Calculated properties

compound & space group & case & method & result \\
\hline
B2 RuAl & Pm-3m & +1.5% shear strain between [001] and [110] & HSEsol & min. optical phonon freq. at Γ (imag. as negative) 315.3 cm⁻¹ \\
ordered Mg$_{0.5}$Zn$_{0.5}$Se & P$\bar{4}$m2, tetragonal & at p = 6 GPa & PBEsol+D3(BJ) & calculated energy band gap 2.20 eV \\